## Al2In2P3As (R3m), uniaxially strained by +1% along [0001]
DFT-PBEsol results
remark: doubtful
mean high-frequency relative permittivity: 10.17
long-wavelength index of refraction (isotropic average): 3.188

## Y2CN2O2 (P-3m1), +1.5% biaxial strain in the (0001) plane
DFT-PBEsol results
E_strain: 3.843 meV atom⁻¹
direction-averaged in-plane stress σip (positive for tension): 3.106 GPa